First-principles data

Crystal & Space group & System & Method & Remark & Result \\
\hline
In$_{2}$LaNi$_{9}$ & P4/mbm & (100)-oriented surface, t$_{film}$ = 8.2 Å & optPBE-vdW & doubtful: it includes the strain energy of another functional's geometry & surface formation energy 1.68 J/m2 \\
MgN$_{6}$Sc$_{5}$ & C2/m & (010)-oriented surface, t$_{film}$ = 14.2 Å & DFT-HSE06 & - & calculated VBM–CBM gap 0.00 eV \\
RuZn$_{6}$ & Fm$\bar{3}$m & In$_{\mathrm{Zn}}$ defect, sublattice concentration 1/24 & BEEF-vdW & - & density of states within about 0.4 eV of the Fermi energy 0.366 states/eV per atom \\
Co$_{2}$Fe$_{2}$Ge & - & slab cut parallel to the (0001) plane, ~12 Å thick, indexed on the ordered crystal's axes & DFT-HSE06 & - & work function φ 3.77 eV \\